Computed values

We ran r2SCAN meta-GGA on rhombohedral Ag4ZnAl2 (space group R-3m) and found that its perceptual lightness L* is 82, its redness (a*) is 7, its b* is 3 and its CIELAB chroma is 7.
We ran r2SCAN meta-GGA on tetragonal Ti3Au4Al (space group I4/mmm) and found that its perceptual lightness L* is 75, its redness (a*) is 2, its b* is 6 and its CIELAB chroma is 6.